Simulation summary

With r2SCAN+rVV10, we obtain for monoclinic Tl₃CePu₂Te₆ (C2/m) a volume per atom of 36 A^3/atom.
With r2SCAN, we obtain for orthorhombic Ba₂Cu₃Zn (Fmmm) a volume per atom of 25 A^3/atom.